Calculated properties

Calculations on Sn<sub>3</sub>Sc<sub>2</sub>Te<sub>6</sub> in C2/m with derived from perturbation theory for the dielectric response (r2SCAN) yield a largest principal refractive index of 5.10 and a mean Born charge of Sn of 6.64 e.
With derived from perturbation theory for the dielectric response (r2SCAN), we obtain for Pb<sub>4</sub>PoTe<sub>3</sub> in Pm-3m a largest principal refractive index of 5.12 and a mean Born charge of Pb of 5.96 e.
With r2SCAN, with HSE06's ε∞, we obtain for CuMoO<sub>4</sub> (copper molybdate) in Cm a largest principal refractive index of 2.11.
With derived from perturbation theory for the dielectric response (r2SCAN), we obtain for WV<sub>2</sub>O<sub>8</sub> in Pmmn a largest principal refractive index of 2.55 and a largest principal Born charge of V of 7.06 e.
With derived from perturbation theory for the dielectric response (r2SCAN), we obtain for CdBi<sub>2</sub>Te<sub>4</sub> in R-3m a largest principal refractive index of 4.66 and a mean Born charge of Bi of 5.11 e.